Simulation summary

the reaction Ti(CH3CH(CH3)O)* + H* → Ti* + CH3CH(CH3)OH* on Al-terminated γ-TiAl(110) by rev-vdW-DF2 (remark: this method puts whole depositions too far uphill) -> reaction energy for separately adsorbed reactants and products 1.87 eV
Si [Fd-3m], ordered alloy formed by replacing 1 out of every 32 Si atoms with Sn, neutral Si31Sn supercell, space group I-43m, uniaxial tension along [111], all other stress components relaxed by HSE06 on r2SCAN geometries (remark: on a coarse k-mesh that may miss the band edges) -> E_LUMO − E_HOMO at the r²SCAN σ_max (0 in case of carrier doping by the impurity) 0.00 eV
the gas-phase reaction AlH3(NMe3) + H2O → AlH2(OH)(NMe3) + H2 by PBE0-D3(BJ) (remark: not checked against measurements) -> ΔH(298 K) of reaction -112.2 kJ mol⁻¹, reaction entropy at 298 K and 1 bar -13 J/(mol K)
amorphous Al2O3 surface with an OH density of 7.2 nm⁻², reaction OH* + tBuCOOH → O2CtBu* + H2O (tBuCOOH = pivalic acid), surface cell area 1.11 nm², p = 10 Pa by transition-state theory on ωB97M-V//r2SCAN+rVV10 (remark: r2SCAN+rVV10 missed its lab check on sticking probabilities; includes a surface proton's move; one patch of a glass that a learned potential made; the slab has a lower form; with estimated vibrations) -> log10 k_fwd (k_fwd in s⁻¹, adsorbed reactant) at 250 °C 9.9
gaseous C4H6F (SMILES F[C]1CCC1) by ωB97M-V//ωB97X-D3(BJ) (remark: not checked against measurements) -> adiabatic electron affinity EA_ad 0.37 eV
CH3CHNCH3/Ru(10-11) by rev-vdW-DF2 -> shortest C–Ru bond length between adsorbate and surface 2.14 Å, shortest H–Ru bond length between adsorbate and surface 1.93 Å, shortest N–Ru bond length between adsorbate and surface 2.09 Å, longest carbon-hydrogen bond length in the adsorbate 1.17 Å, C–C bond length in the adsorbate 1.51 Å, longest carbon-nitrogen bond length in the adsorbate 1.47 Å
HN(CH3)2* → N(CH3)2* + H* on Si-terminated HfSi(210) (b < c < a) by r2SCAN+rVV10//rev-vdW-DF2 (remark: not checked against measurements) -> reaction energy for separately adsorbed reactants and products 0.51 eV
NaZnSb [P4/nmm], structure optimized with r2SCAN by r2SCAN + SOC (remark: its Fermi surface is small, so slight doping could change this greatly; it has a gap, or nearly one, in some functional, so may be no metal) -> average Fermi velocity 4.75 ×10⁵ m/s
non-crystalline In–Ga–Zn oxide with [In]:[Ga]:[Zn] = 1:3:2, O atom (bonded to 1 Ga and 2 Zn; 3.28 Å from the defect) at an O vacancy holding one H (charge +1; as H on metal; the missing O was bonded to 1 In, 1 Ga and 1 Zn; nearest metals Zn at 1.7 Å, Ga at 2.0 Å, In at 2.6 Å, Ga at 3.1 Å and Ga at 3.2 Å) by HSE06 on r2SCAN geometries (remark: such values missed their lab check; a learned potential made the glass) -> C_Q(¹⁷O) -3.68 MHz
non-crystalline In–Ga–Zn oxide with [In]:[Ga]:[Zn] = 10:1:1, O atom (bonded to 4 In; 2.79 Å from the defect) at interstitial H (charge -1; as H on metal; nearest metals In at 1.8 Å, In at 2.1 Å, In at 2.9 Å, In at 2.9 Å and In at 3.2 Å) by LAK on r2SCAN geometries (remark: such values missed their lab check; a learned potential made the glass; usually not the lowest form at this charge) -> C_Q(¹⁷O) -1.90 MHz
amorphous form of In2O3, In atom (bonded to 5 O; 3.81 Å from the defect) at an O vacancy (charge +2; the missing O was bonded to 3 In; nearest metals In at 2.2 Å, In at 2.4 Å, In at 2.6 Å, In at 3.2 Å and In at 3.6 Å) by DFT-r2SCAN (remark: such values missed their lab check, which had only other elements; a learned potential made the glass; the sign means little, as η is near 1) -> ¹¹⁵In NQCC (C_Q) -219 MHz, asymmetry ηQ of the quadrupole coupling tensor 0.91
the gas-phase reaction Sn(SiMe3)Cl3 → SnCl3 + SiMe3 by a collision-limit estimate on r2SCAN-D4//PBE0-D3(BJ) (remark: not checked against measurements) -> upper-limit estimate of log10(k∞ / s⁻¹) at T = 200 °C -11.7, upper-limit estimate of log10(k∞ / s⁻¹) at T = 300 °C -6.3, upper-limit estimate of log10(k∞ / s⁻¹) at T = 400 °C -2.6
amorphous InGaZnO4 of low density (5.24 g/cm³), O atom (neighbours Zn at 1.84 Å (which has 4 O), In at 2.09 Å (5 O), In at 2.14 Å (5 O); 2.79 Å from the defect) at an O vacancy (charge +2; the missing O was bonded to 1 Ga and 3 Zn; nearest metals Zn at 1.8 Å, Ga at 2.0 Å, Zn at 2.8 Å, Zn at 2.8 Å and In at 3.5 Å), 1 eV broadening, energy scale calibrated to ZnO's measured peak by LAK with a full core hole on r2SCAN geometries (remark: not checked against measurements; a learned potential made the glass; includes a lasting rearrangement of the glass) -> maximum cross-section σ_max of the 1st of 3 O K-edge absorption peaks 1.04 Mb, cross section at the 2nd of 3 maxima in the O K-edge NEXAFS 0.59 Mb, maximum cross-section of the 3rd of 3 peaks in the O K-edge absorption spectrum 0.55 Mb
reaction [Ga(OH)3–NH2]⁻(aq) + HCl(aq) (Ga–N cleavage, cluster model of GaN in alkali), 1 M pre-complexed etchant, +3 explicit H2O, new metal-ligand bond forms first by ωB97M-V/SMD//B3LYP-D4 (remark: this method missed its lab check; the metal has fewer neighbors than in many solids, so may react far more easily than its film; the metal may hold too few waters; ωB97M-V's barriers on metals are below measured ones) -> effective activation Gibbs energy at 25 °C (maximum rise above the lowest preceding minimum, reactants included) 30.9 kJ mol⁻¹, log10 of the reaction rate per bond in 1/s from the Eyring equation at 25 °C with the preassociated etchant complex at 1 M 7.4
β-Si3N4 [P63/m], vacancy of N next to a vacancy of Si, charge +1, spin 1, on the N site with 3 Si at a mean 1.73 Å, about C1 symmetry, nucleus: N with 3 Si at 1.70 to 1.74 Å, 4.83 Å from the atom with the most spin, mean of 2 alike by PBEsol on HSE06 geometries -> isotropic ¹⁴N hfcc 2.31 MHz, b(¹⁴N) in A∥ = a + 2b 1.42 MHz, ¹⁴N nuclear quadrupole coupling constant -1.97 MHz, site spin magnetisation (Voronoi-cell integration) 0.053 electrons
splitting of surface-bound SiH3OC(CH3)(CHC(CH3)(O)) into surface-bound acac and SiH3 fragments on the CoSi2(111) slab terminated by silicon, acac: acetylacetonate by rev-vdW-DF2 (remark: not checked against measurements; a lower, chelated state may have been missed) -> reaction energy for separately adsorbed reactants and products -0.55 eV